With r²SCAN, we obtain for orthorhombic intermetallic Mn2Fe (Cmcm, #63) a Curie Weiss temperature of -385 K.
With r²SCAN, we obtain for hexagonal hafnium manganese silicide (Hf2Mn3Si) (P63/mmc, #194) a Curie Weiss temperature of -919 K.
With r²SCAN, we obtain for cubic copper nickel selenide (CuNi5Se8) (F-43m, #216) a Curie Weiss temperature of -52 K, a spin wave stiffness of 2230 meV Å² and an exchange stiffness of 5.5 pJ/m.
With r2SCAN+U, we obtain for rhombohedral SrEuAsBr (R3m, #160) a Curie Weiss temperature of -2.2 K.
With r²SCAN, we obtain for orthorhombic zirconium manganese nitride (Zr4MnN2) (Cmcm, #63) a Curie Weiss temperature of -178 K.
Calculations on monoclinic sodium chromium sulfide (NaCr3S5) (C2/m, #12) with r²SCAN yield a Curie Weiss temperature of -13 K.
With r²SCAN, we obtain for trigonal vanadium chromium phosphide (VCrP2) (P-3m1, #164) a Curie Weiss temperature of -10 K.
With r²SCAN, we obtain for monoclinic bismuth nickel scandium oxide (Bi2NiScO6) (Pc, #7) a Curie Weiss temperature of -53 K.
With r2SCAN+rVV10, we obtain for monoclinic manganese sulfide (MnS2) (C2/m, #12) a Curie Weiss temperature of 53 K. When MnS2 (pyrite, C2, Pa-3) is measured, the Curie-Weiss temperature is -598 K.
With r²SCAN, we obtain for HfTi2Bi (P4/mmm) (remark: The state that began with all its spins parallel has lost its moments, and lies 21 meV per spin above this order in r2SCAN, which is far less than parallel spins do in the model. So its spins don't follow the model, and none of these values can be relied on) a Curie Weiss temperature of -341 K.
Calculations on monoclinic silver manganese bromide (Ag2MnBr5) (Cm, #8) with r²SCAN yield a Curie Weiss temperature of 55 K.
Calculations on cubic copper iron chromium selenide (CuFeCr4Se8) (F-43m, #216) with r²SCAN yield a Curie Weiss temperature of -239 K.